Computed values

## BaSe2 (C2/c), temperature: 600, bands: hse06, doping: 19
Boltzmann transport at a constant relaxation time (r²SCAN's bands fitted to HSE06's, with spin-orbit coupling) results
Seebeck coefficient at 600 K and an electron concentration of 10¹⁹ cm⁻³ in the constant relaxation time approximation: -507 uV/K
electron conductivity effective mass at 600 K and a carrier concentration of 10¹⁹ cm⁻³: 0.30 m0
n-type complexity factor Nv*K* at 600 K and n = 10¹⁹ cm⁻³: 25.6
(S²σ)_max for electron doping (CRTA, τ = 10 fs, T = 600 K): 140.1 μW/(cm K²)
doping-optimised n-type power factor along the most favourable axis at 600 K for a 10 fs scattering time: 337.0 μW/(cm K²)
thermoelectric power factor (PF) anisotropy ratio, best/worst axis, with electron doping optimized for the best axis (T = 600 K): 293.9

## Rb2TlInSe4 (I-42m), temperature: 600, bands: hse06, doping: 19
Boltzmann transport at a constant relaxation time (r²SCAN's bands fitted to HSE06's, with spin-orbit coupling) results
Seebeck coefficient at 600 K and an electron concentration of 10¹⁹ cm⁻³ in the constant relaxation time approximation: -349 uV/K
electron conductivity effective mass at 600 K and a carrier concentration of 10¹⁹ cm⁻³: 0.49 m0
n-type complexity factor Nv*K* at 600 K and n = 10¹⁹ cm⁻³: 1.9
(S²σ)_max for electron doping (CRTA, τ = 10 fs, T = 600 K): 18.2 μW/(cm K²)
doping-optimised n-type power factor along the most favourable axis at 600 K for a 10 fs scattering time: 31.9 μW/(cm K²)
thermoelectric power factor (PF) anisotropy ratio, best/worst axis, with electron doping optimized for the best axis (T = 600 K): 2.8

## AgInS2 (Pna21), temperature: 600, bands: hse06, doping: 19
Boltzmann transport at a constant relaxation time (r²SCAN's bands fitted to HSE06's, with spin-orbit coupling) results
Seebeck coefficient at 600 K and an electron concentration of 10¹⁹ cm⁻³ in the constant relaxation time approximation: -174 uV/K
electron conductivity effective mass at 600 K and a carrier concentration of 10¹⁹ cm⁻³: 0.20 m0
n-type complexity factor Nv*K* at 600 K and n = 10¹⁹ cm⁻³: 0.8
(S²σ)_max for electron doping (CRTA, τ = 10 fs, T = 600 K): 4.5 μW/(cm K²)
doping-optimised n-type power factor along the most favourable axis at 600 K for a 10 fs scattering time: 4.9 μW/(cm K²)
thermoelectric power factor (PF) anisotropy ratio, best/worst axis, with electron doping optimized for the best axis (T = 600 K): 1.2

## Cd4Sb4AsP3 (C2), temperature: 600, doping: 19
a constant relaxation time in r²SCAN with spin-orbit coupling results
Seebeck coefficient at 600 K and an electron concentration of 10¹⁹ cm⁻³ in the constant relaxation time approximation: -392 uV/K
S (p = 10¹⁹ cm⁻³, T = 600 K, constant τ): 343 uV/K

## TlCuHfSe3 (Cmcm), temperature: 600, bands: hse06, doping: 19
Boltzmann transport at a constant relaxation time (r²SCAN's bands fitted to HSE06's, without spin-orbit coupling) results
Seebeck coefficient at 600 K and an electron concentration of 10¹⁹ cm⁻³ in the constant relaxation time approximation: -486 uV/K
electron conductivity effective mass at 600 K and a carrier concentration of 10¹⁹ cm⁻³: 0.61 m0
n-type complexity factor Nv*K* at 600 K and n = 10¹⁹ cm⁻³: 6.8
(S²σ)_max for electron doping (CRTA, τ = 10 fs, T = 600 K): 52.5 μW/(cm K²)
doping-optimised n-type power factor along the most favourable axis at 600 K for a 10 fs scattering time: 150.4 μW/(cm K²)
thermoelectric power factor (PF) anisotropy ratio, best/worst axis, with electron doping optimized for the best axis (T = 600 K): 48.0

## PbSn2GeTe4 (Cm), temperature: 600, doping: 19
a constant relaxation time in r²SCAN results
Seebeck coefficient at 600 K and an electron concentration of 10¹⁹ cm⁻³ in the constant relaxation time approximation: -362 uV/K
S (p = 10¹⁹ cm⁻³, T = 600 K, constant τ): 378 uV/K

## RbCu2VTe4 (Ama2), temperature: 600, bands: hse06, doping: 19
Boltzmann transport at a constant relaxation time (r²SCAN's bands fitted to HSE06's, with spin-orbit coupling) results
Seebeck coefficient at 600 K and an electron concentration of 10¹⁹ cm⁻³ in the constant relaxation time approximation: -517 uV/K
electron conductivity effective mass at 600 K and a carrier concentration of 10¹⁹ cm⁻³: 3.14 m0
n-type complexity factor Nv*K* at 600 K and n = 10¹⁹ cm⁻³: 0.8
(S²σ)_max for electron doping (CRTA, τ = 10 fs, T = 600 K): 14.7 μW/(cm K²)
doping-optimised n-type power factor along the most favourable axis at 600 K for a 10 fs scattering time: 27.0 μW/(cm K²)
thermoelectric power factor (PF) anisotropy ratio, best/worst axis, with electron doping optimized for the best axis (T = 600 K): 3.2